Calculated properties

We ran r2SCAN+rVV10 on C20H16N14Ni [#2] and found that its C–H nearest-neighbor distance is 1.08 Å, its C–N nearest-neighbor distance is 1.17 Å, its minimum N–N interatomic distance is 1.33 Å and its Ni–N nearest-neighbor distance is 2.02 Å.